Q: What does HISS give for N replacing O, plus added H, near the interface of an amorphous SiO2 layer on amorphous InGaZnO4 (1.3 angstroms inside the InGaZnO4 (amorphous) from interface 1) (remark: one site in one model; includes a wider rearrangement of the stack; the passivant doesn't stay bonded at the defect; an unsure charge correction; not checked against measurements)?
A: The binding energy (positive if bound) relative to a free H atom (charge +3 before and after) is 3.65 eV.

Task: estimate the RPBE on rescaled r2SCAN geometries result for interstitial Cl in Ta2AlC in P63/mmc (most stable site, Cl next to 2 Ta and 3 Al, Cl taken from Cl2 gas) (remark: not checked against measurements).
Answer: solution energy (without zero-point energy) 2.53 eV and solution energy (with zero-point energy from r2SCAN) 2.57 eV

Q: What does ωB97M-V/SMD//B3LYP-D4 give for OH⁻ attack on a MoO2(OH)-OMoO2OH cluster representing MoO3 with Mo–O bond rupture in aqueous medium (no further explicit waters, etchant at 1 mol/L, hydrolysis) (remark: this method missed its lab check; includes the metal's uptake of water; the metal may hold too few waters; with so few waters the separated reactants lie too high, so the etchant seems too reactive; forms with a further bridge, which can be much lower, were left out)?
A: The electronic energy of the reactant complex relative to the separated reactants is -185.8 kJ/mol, the electronic energy of the transition state relative to the separated reactants (Mo-O breaks) is -164.1 kJ/mol and the electronic energy of the product complex relative to the separated reactants is -167.5 kJ/mol.

Q: What does rev-vdW-DF2 give for the band of the antisymmetric C-H stretch of CH3 bonded to Si (6 modes per cell) at the reacting site before the step O-SiMe3* + BCl3 → O-BCl2* + SiMe3Cl (earlier: SiMe3(NMe2) binds at O-H and loses NMe2 as HNMe2) on α-cristobalite SiO2(101) with 4.9 single silanols per nm² (1.6 nm² cell) (remark: such values missed their lab check in r2SCAN+rVV10)?
A: The harmonic wavenumber (intensity-weighted mean) is 3010 cm-1.

Q: What does r2SCAN ΔSCF on r2SCAN+rVV10 geometries give for a surface O atom (bonded to H and Zn; accepting an H bond from O; 0.6 Å above the adsorbate-free surface's top heavy atom) beside the adsorbed product of the step OH* + H2O2 → OOH* + H2O on (0001)-oriented wurtzite-phase ZnO, surface-hydroxylated to 5.6 bridging OH groups/nm² (θ = 0.92 nm⁻²) (remark: the slab has an unscreened polarization field; the product may have lower forms)?
A: The final-state (screening) part of the O 1s shift (relative to the substrate's own line) is 1.36 eV.

Task: estimate the DFT (r2SCAN) result for a Ga atom (bonded to 4 O; 2.66 Å from the defect) at an O vacancy holding two H (charge 0; as two H on metals; the missing O was bonded to 3 Ga; nearest metals Ga at 1.9 Å, Ga at 2.2 Å, Ga at 2.6 Å, Ga at 2.7 Å and Ga at 2.9 Å) in Ga2O3 in the amorphous phase (remark: such values missed their lab check; a learned potential made the glass).
Answer: quadrupole coupling C_Q of ⁷¹Ga -10.4 MHz and field-gradient asymmetry η 0.88

Q: What does harmonic transition-state theory on optB88-vdW//rev-vdW-DF2 give for the reaction Mo((CH3)3CN)2Cl2* → Mo((CH3)3CN)2Cl* + Cl* on Mo(110) precovered with 6.8 Cl per nm² (supercell area of 1.75 nm²) (remark: the same calculation in rev-vdW-DF2 missed its lab check on clean surfaces' barriers; an earlier saddle may be higher; may be too fast, as any rise to the separated fragments isn't counted)?
A: The log10 of the reaction probability per collision from the gas (300 °C, if the layer doesn't block it) is 0.0.

Q: What does transition-state theory on rev-vdW-DF2//r2SCAN+rVV10 give for the reaction OH* + H2O2 → OOH* + H2O (surface group's replacement) on hydroxylated α-Al2O3(0001), with 15.3 bridging OH per nm² (1.37 nm² cell) (remark: not checked against measurements; a lower path may exist; the product isn't quite the equation's; the products lie above the transition state)?
A: The log10 of the rate constant of crossing the barrier in s⁻¹ (from the adsorbed state, 100 °C) is -23.2, the log10 of the rate constant of crossing the barrier in s⁻¹ (from the adsorbed state, 200 °C) is -15.4, the log10 of the rate constant of crossing the barrier in s⁻¹ (from the adsorbed state, 300 °C) is -10.4 and the log10 of the rate constant of crossing the barrier in s⁻¹ (from the adsorbed state, 400 °C) is -6.9.